Simulation summary

r²SCAN+rVV10 gives the band of the antisymmetric C-H stretch of CH2 bonded to C and O (the higher in wavenumber of 2 such; one mode per cell) at the reacting site after the step O-HfCl3* + glycol → O-HfCl2(OCH2CH2OH)* + HCl (earlier: HfCl4 binds at O-H and loses Cl as HCl) on low-cristobalite SiO2(101) (single-silanol coverage: 4.9 nm⁻²) (simulation cell of 1.6 nm²) (remark: such values missed their lab check in r2SCAN+rVV10; the product may have lower forms) a harmonic wavenumber of 3098 cm-1, an anharmonic wavenumber (Morse estimate) of 2967 cm-1 and a harmonic wavenumber with D in place of H of 2304 cm-1.